Q: What does DFT (LDA) give for LiScNiSi (#216) (remark: without LO-TO splitting)?
A: The highest-frequency Γ mode without LO–TO splitting is 469 1/cm.

Q: What does PET-MAD-S 1.6 (machine-learned potential) give for Sr₂Ir₂Al₇Cd (#10) (remark: without LO-TO splitting)?
A: The highest-frequency Γ mode without LO–TO splitting is 462 1/cm.

Task: estimate the PET-OMat-S (machine-learned potential) result for KVBr₆ (#216) (remark: without LO-TO splitting).
Answer: highest-frequency Γ mode without LO–TO splitting 214 1/cm

Q: What does PET-OMAD-S (machine-learned potential) give for Ba4Mg3Li (P4/mmm) (remark: without LO-TO splitting)?
A: The highest-frequency Γ mode without LO–TO splitting is 205 1/cm.